Computed values

MACE-MPA-0 (machine-learned potential) run on trigonal CdHgTe2 (space group P3m1), (11-20) surface, 11.7 Å thick film finished: surface energy γ = 0.11 J/m^2
DFT-r2SCAN run on CaN2 (space group I4/mmm), (100) surface, 7.1 Å film finished: surface energy γ = 0.72 J/m^2
DFT-r2SCAN run on β-moly disilicide, (0001) surface, 6.6 Å thick film (remark: doubtful: it includes the strain energy of another functional's geometry) finished: surface energy γ = 2.15 J/m^2
DFT-PBE run on chalcopyrite copper indium selenide, (110) surface, 6.1 Å thick film (remark: doubtful: it includes the strain energy of another functional's geometry) finished: surface energy γ = 0.30 J/m^2
RPBE run on tetragonal SrCo2As2 (space group I4/mmm), (101) surface, 7.5 Å thick film (remark: doubtful: it includes the strain energy of another functional's geometry) finished: surface energy γ = 0.70 J/m^2
DFT-PBE run on hexagonal tungsten mononitride (WN) (space group P63mc), (10-10) surface, 7.5 Å thick film (remark: doubtful: it includes the strain energy of another functional's geometry) finished: surface energy γ = 1.32 J/m^2
MACE-MPA-0 (machine-learned potential) run on tetragonal CoRh (space group P4/mmm), (110) surface, 3.8 Å thick film finished: surface energy γ = 2.31 J/m^2
DFT-PBE run on orthorhombic Cu2CoO3 (space group Pmmn), (100) surface, 5.7 Å thick film (remark: not the ground state) finished: surface energy γ = 0.50 J/m^2
DFT-PBE run on orthorhombic indium monoiodide (InI) (space group Cmcm), (001) surface, 4.7 Å thick film (remark: doubtful: it includes the strain energy of another functional's geometry) finished: surface energy γ = 0.08 J/m^2
PET-MAD-S 1.6+D3(BJ) (machine-learned potential) run on monoclinic AlGaO3, (100) surface, 11.8 Å thick film finished: surface energy γ = 1.03 J/m^2
DFT (LDA) run on beta-trisilicon tetranitride, (0001) surface, 4.4 Å thick film (remark: doubtful: it includes the strain energy of another functional's geometry) finished: surface energy γ = 3.22 J/m^2 [experiment: Si3N4 (phase not stated): mean surface energy = 1.8 J/m² (clean powder)]
DFT-PBEsol run on tetragonal TaWMo (space group I4mm), (110) surface, 4.5 Å thick film finished: surface energy γ = 3.22 J/m^2